Computed values

Q: What does HSE06+D3(BJ) give for Se substituting for I in SbSI (C2/m) (1 in 12)?
A: The calculated largest energy gap near the Fermi level is 1.921 eV and the calculated energy of the lowest unoccupied state relative to the highest occupied state is 0.000 eV.
Experiment gives undoped SbSI (phase not stated) an optical gap of 1.95 eV (single crystal, light polarized perpendicular to spontaneous polarization, optical absorption).

Q: What does HSE06 hybrid DFT give for the neutral F vacancy (VF) in silver copper fluoride (AgCuF$_{6}$) (P312, No. 149) (supercell of 24 atoms) (remark: doubtful: the cells may be in different spin or electronic states, so their differences needn't come from the stated change)?
A: The calculated largest energy gap near the Fermi level is 0.895 eV and the calculated energy of the lowest unoccupied state relative to the highest occupied state is 0.895 eV.